DFT results

r2SCAN gives the (01-18) Ru4V3Si surface (R-3m) a workfunction of 4.66 eV.

r2SCAN predicts that Ga4Cr (Im-3m) has a ΔE_f of -0.10 eV per atom.

G₀W₀@r2SCAN predicts that Mg3K2F8 (C2/m) has a calculated G0W0 band gap of 11.65 eV, a calculated G0W0 band gap minus the depth of the outermost core band below the VBM of 1.65 eV, a G₀W₀ energy separation between the tops of the valence band and the outermost core band of 10.00 eV, a calculated excess of E_g over the width of the uppermost valence manifold at the G0W0 level of 8.56 eV, an energy gap above the outermost core band of 6.91 eV and an energy width of the topmost valence-band complex in one-shot GW of 3.10 eV.

r2SCAN predicts that La2PdGa (P21/m) (no spin) has an elastic shear modulus of 17.6 GPa and a tensile modulus of 48.1 GPa.

r2SCAN+U gives MoNpBa2O6 (C2/m) a D_calc of 7.65 g/cm3.

r2SCAN gives the (102) orthorhombic Sr2Ge surface a surface energy γ of 0.68 J m-2.

r2SCAN predicts that Y2Ru2O7 (Fd-3m) has a volume of 11.9 Å3/atom.

rev-vdW-DF2 predicts that Bi3SeS2 (P-3m1) has a volume of 28.4 Å3/atom.